Computed values

1. mono-H-terminated Si(100)-(2×1) (one H bonded to each dimer atom), etch step (*Si)2(*SiH)SiH + HF(g) + H2O(g) → (*Si)2SiHF + *SiH2 + H2O(g) (HF breaking the Si-Si dimer bond, with H2O as the proton's relay), 1.18 nm² cell: rev-vdW-DF2//r2SCAN+rVV10 (remark: r2SCAN+rVV10 missed its lab check on barriers) activation barrier relative to the adsorbed state 1.22 eV, TS energy relative to separated reactants 0.58 eV, reverse barrier from the adsorbed products 1.94 eV
2. SiOCH model surface of methylated a-SiO$_2$ (2.8 Si-CH$_3$/nm², 1.4 OH/nm²), reaction Ru(acac)2(CO)2 → Ru(acac)2(CO)* + CO (Ru(acac)2(CO)2 = bis(acetylacetonato)dicarbonylruthenium), 1.45 nm² cell: optB88-vdW//r2SCAN+rVV10 (remark: r2SCAN+rVV10 missed its lab check on barriers; one patch of a glass that a learned potential made; the slab may have a lower form) activation energy from the adsorbed state 1.76 eV, TS energy relative to separated reactants 0.40 eV